First-principles data

bare W(110) versus amorphous Si3N4 with 4.3 F and 4.3 NH per nm², initial uptake of tetrakis(dimethylamido)hafnium after the inhibitor aniline (100 Pa; a layer with a one-molecule gap in each cell wherever it stays), precursor at 10 Pa / transition-state theory on optB88-vdW//r2SCAN+rVV10 (no better than guessing on published processes) (remark: r2SCAN+rVV10 missed its lab check on sticking probabilities; first steps on ideal surfaces, not a film's selectivity; one patch of a glass that a learned potential made; the slab has a lower form; this approach missed its lab check on selectivity; uptake on W(110) may be too high) / log10 of the uptake rate on W(110) over that on fluorinated Si3N4 (150 °C) 0.3